Sr2AgScO4 (P21/c) by G0W0 from r²SCAN (with r²SCAN's spin-orbit coupling added) => computed lowest direct energy gap at the G0W0 level including spin–orbit interaction 3.65 eV, computed direct QP gap minus fundamental QP gap (G_0W_0, SOC included) 0.29 eV
trigonal GaGeO$_{3}$ (P$\bar{3}$1m) by G0W0 from r²SCAN (with r²SCAN's spin-orbit coupling added) => computed lowest direct energy gap at the G0W0 level including spin–orbit interaction 4.75 eV, computed direct QP gap minus fundamental QP gap (G_0W_0, SOC included) 0.08 eV
brookite (titanium dioxide) by G0W0 from r²SCAN => computed lowest direct energy gap at the G0W0 level including spin–orbit interaction 3.91 eV, computed direct QP gap minus fundamental QP gap (G_0W_0, SOC included) 0.00 eV
BaB2Se6 (C2/m) by G0W0 from r²SCAN (with r²SCAN's spin-orbit coupling added) => computed lowest direct energy gap at the G0W0 level including spin–orbit interaction 2.47 eV, computed direct QP gap minus fundamental QP gap (G_0W_0, SOC included) 0.00 eV
rhombohedral Mg$_{3}$Ga$_{2}$Se$_{6}$ (magnesium gallium selenide) (R3) by G0W0 from r²SCAN (with r²SCAN's spin-orbit coupling added) => computed lowest direct energy gap at the G0W0 level including spin–orbit interaction 3.00 eV, computed direct QP gap minus fundamental QP gap (G_0W_0, SOC included) 0.00 eV
NaMgAs (P4/nmm) by G0W0 from r²SCAN (with r²SCAN's spin-orbit coupling added) => computed lowest direct energy gap at the G0W0 level including spin–orbit interaction 2.27 eV, computed direct QP gap minus fundamental QP gap (G_0W_0, SOC included) 0.00 eV
CsTaN2 (I-42d) by G0W0 from r²SCAN (with r²SCAN's spin-orbit coupling added) => computed lowest direct energy gap at the G0W0 level including spin–orbit interaction 3.45 eV, computed direct QP gap minus fundamental QP gap (G_0W_0, SOC included) 0.05 eV
rhombohedral GaZnAsS (R3m) by G0W0 from r²SCAN (with r²SCAN's spin-orbit coupling added) => computed lowest direct energy gap at the G0W0 level including spin–orbit interaction 2.11 eV, computed direct QP gap minus fundamental QP gap (G_0W_0, SOC included) 0.00 eV
monoclinic BaTe$_{2}$F$_{10}$ (C2/c) by G0W0 from r²SCAN (with r²SCAN's spin-orbit coupling added) => computed lowest direct energy gap at the G0W0 level including spin–orbit interaction 8.57 eV, computed direct QP gap minus fundamental QP gap (G_0W_0, SOC included) 0.12 eV
monoclinic SrSn$_{2}$Br$_{6}$ (strontium tin bromide) (C2/m) by G0W0 from r²SCAN (with r²SCAN's spin-orbit coupling added) => computed lowest direct energy gap at the G0W0 level including spin–orbit interaction 4.39 eV, computed direct QP gap minus fundamental QP gap (G_0W_0, SOC included) 0.15 eV
tetragonal Zn$_{2}$SiSe$_{4}$ (I$\bar{4}$2m) by G0W0 from r²SCAN (with r²SCAN's spin-orbit coupling added) => computed lowest direct energy gap at the G0W0 level including spin–orbit interaction 3.56 eV, computed direct QP gap minus fundamental QP gap (G_0W_0, SOC included) 0.02 eV
Ca3Bi2Te6 (R-3m) by G0W0 from r²SCAN (with r²SCAN's spin-orbit coupling added) => computed lowest direct energy gap at the G0W0 level including spin–orbit interaction 0.70 eV, computed direct QP gap minus fundamental QP gap (G_0W_0, SOC included) 0.00 eV
calcium magnesium metasilicate diopside by G0W0 from r²SCAN => computed lowest direct energy gap at the G0W0 level including spin–orbit interaction 8.52 eV, computed direct QP gap minus fundamental QP gap (G_0W_0, SOC included) 0.00 eV
zinc-blende ZnSe by G0W0 from r²SCAN (with r²SCAN's spin-orbit coupling added) => computed lowest direct energy gap at the G0W0 level including spin–orbit interaction 2.70 eV, computed direct QP gap minus fundamental QP gap (G_0W_0, SOC included) 0.00 eV
orthorhombic Ba$_{2}$ZnP$_{2}$ (barium zinc phosphide) (Ibam) by G0W0 from r²SCAN (with r²SCAN's spin-orbit coupling added) => computed lowest direct energy gap at the G0W0 level including spin–orbit interaction 1.55 eV, computed direct QP gap minus fundamental QP gap (G_0W_0, SOC included) 0.13 eV
orthorhombic Sb$_{2}$TeS$_{2}$ (Pnma) by G0W0 from r²SCAN (with r²SCAN's spin-orbit coupling added) => computed lowest direct energy gap at the G0W0 level including spin–orbit interaction 1.19 eV, computed direct QP gap minus fundamental QP gap (G_0W_0, SOC included) 0.04 eV
hexagonal KZnAs (potassium zinc arsenide) (P6$_{3}$/mmc) by G0W0 from r²SCAN (with r²SCAN's spin-orbit coupling added) => computed lowest direct energy gap at the G0W0 level including spin–orbit interaction 1.27 eV, computed direct QP gap minus fundamental QP gap (G_0W_0, SOC included) 0.00 eV
rhombohedral La$_{3}$ScO$_{6}$ (lanthanum scandium oxide) (R$\bar{3}$) by G0W0 from r²SCAN (with r²SCAN's spin-orbit coupling added) => computed lowest direct energy gap at the G0W0 level including spin–orbit interaction 6.50 eV, computed direct QP gap minus fundamental QP gap (G_0W_0, SOC included) 0.00 eV
rhombohedral Tl$_{2}$CaSe$_{2}$ (thallium calcium selenide) (R$\bar{3}$m) by G0W0 from r²SCAN (with r²SCAN's spin-orbit coupling added) => computed lowest direct energy gap at the G0W0 level including spin–orbit interaction 1.96 eV, computed direct QP gap minus fundamental QP gap (G_0W_0, SOC included) 0.31 eV
orthorhombic SrZnO$_{2}$ (strontium zinc oxide) (Pnma) by G0W0 from r²SCAN (with r²SCAN's spin-orbit coupling added) => computed lowest direct energy gap at the G0W0 level including spin–orbit interaction 4.47 eV, computed direct QP gap minus fundamental QP gap (G_0W_0, SOC included) 0.00 eV
orthorhombic Rb$_{2}$Hg$_{3}$Se$_{4}$ (rubidium mercury selenide) (Ibam) by G0W0 from r²SCAN (with r²SCAN's spin-orbit coupling added) => computed lowest direct energy gap at the G0W0 level including spin–orbit interaction 2.56 eV, computed direct QP gap minus fundamental QP gap (G_0W_0, SOC included) 0.07 eV
BiOS (I4/mmm) by G0W0 from r²SCAN (with r²SCAN's spin-orbit coupling added) => computed lowest direct energy gap at the G0W0 level including spin–orbit interaction 1.55 eV, computed direct QP gap minus fundamental QP gap (G_0W_0, SOC included) 0.52 eV
Ge4Te3Se (P2/c) by G0W0 from r²SCAN (with r²SCAN's spin-orbit coupling added) => computed lowest direct energy gap at the G0W0 level including spin–orbit interaction 0.51 eV, computed direct QP gap minus fundamental QP gap (G_0W_0, SOC included) 0.01 eV
tetragonal AgSrLiSiS$_{4}$ (I$\bar{4}$) by G0W0 from r²SCAN (with r²SCAN's spin-orbit coupling added) => computed lowest direct energy gap at the G0W0 level including spin–orbit interaction 3.56 eV, computed direct QP gap minus fundamental QP gap (G_0W_0, SOC included) 0.00 eV
monoclinic AgCdAlTe$_{3}$ (silver cadmium aluminum telluride) (Cm) by G0W0 from r²SCAN (with r²SCAN's spin-orbit coupling added) => computed lowest direct energy gap at the G0W0 level including spin–orbit interaction 1.46 eV, computed direct QP gap minus fundamental QP gap (G_0W_0, SOC included) 0.00 eV
orthorhombic LaAsS (Pnma) by G0W0 from r²SCAN (with r²SCAN's spin-orbit coupling added) => computed lowest direct energy gap at the G0W0 level including spin–orbit interaction 0.73 eV, computed direct QP gap minus fundamental QP gap (G_0W_0, SOC included) 0.04 eV
rhombohedral Bi$_{2}$MgSnO$_{6}$ (bismuth magnesium tin oxide) (R3) by G0W0 from r²SCAN (with r²SCAN's spin-orbit coupling added) => computed lowest direct energy gap at the G0W0 level including spin–orbit interaction 4.37 eV, computed direct QP gap minus fundamental QP gap (G_0W_0, SOC included) 0.27 eV
tetragonal BaHfN$_{2}$ (barium hafnium nitride) (P4/nmm) by G0W0 from r²SCAN (with r²SCAN's spin-orbit coupling added) => computed lowest direct energy gap at the G0W0 level including spin–orbit interaction 2.43 eV, computed direct QP gap minus fundamental QP gap (G_0W_0, SOC included) 0.00 eV
orthorhombic K$_{2}$LiGaAs$_{2}$ (potassium lithium gallium arsenide) (Ibam) by G0W0 from r²SCAN (with r²SCAN's spin-orbit coupling added) => computed lowest direct energy gap at the G0W0 level including spin–orbit interaction 2.24 eV, computed direct QP gap minus fundamental QP gap (G_0W_0, SOC included) 0.01 eV
sillenite TiBi$_{12}$O$_{20}$ by G0W0 from r²SCAN (with r²SCAN's spin-orbit coupling added) => computed lowest direct energy gap at the G0W0 level including spin–orbit interaction 3.74 eV, computed direct QP gap minus fundamental QP gap (G_0W_0, SOC included) 0.32 eV
Cd4Se3S (P-43m) by G0W0 from r²SCAN (with r²SCAN's spin-orbit coupling added) => computed lowest direct energy gap at the G0W0 level including spin–orbit interaction 1.73 eV, computed direct QP gap minus fundamental QP gap (G_0W_0, SOC included) 0.00 eV
monoclinic GeI$_{2}$Cl (C2/m) by G0W0 from r²SCAN (with r²SCAN's spin-orbit coupling added) => computed lowest direct energy gap at the G0W0 level including spin–orbit interaction 3.96 eV, computed direct QP gap minus fundamental QP gap (G_0W_0, SOC included) 0.08 eV